| Formula | System | Theory | Remark | Result |
|---|---|---|---|---|
| low-density amorphous InGaZnO₄ (4.75 g/cm³) | O atom (bonded to 1 Ga and 2 Zn; 3.86 Å from the defect) at an O vacancy holding two H (charge +2; as one H on metal and a hydroxyl; the missing O was bonded to 2 In and 1 Ga; nearest metals Ga at 1.7 Å, In at 2.0 Å, In at 2.4 Å, Ga at 3.3 Å and Zn at 3.8 Å) | HSE06 on r2SCAN geometries | such values missed their lab check; a learned potential made the glass | quadrupole coupling C_Q of ¹⁷O 5.63 MHz |
| a-In₂O₃ | O atom (bonded to 4 In; 3.26 Å from the defect) (the lower in coupling of 2 such) at an O vacancy (charge +2; the missing O was bonded to 4 In; nearest metals In at 2.2 Å, In at 2.5 Å, In at 2.9 Å, In at 3.0 Å and In at 3.6 Å) | r²SCAN | such values missed their lab check; a learned potential made the glass | quadrupole coupling C_Q of ¹⁷O -2.95 MHz; field-gradient asymmetry η 0.20 |